{"formula": "monoclinic Cs₂KRbTe₄Se₂", "sg": "Cm, No. 8", "xc": "SCAN", "remark": "doubtful: it includes the strain energy of another functional's geometry", "mixing enthalpy with respect to Cm Cs₂KRbTe₆ and Cm Cs₂KRbSe₆ [meV atom⁻¹]": 50.04}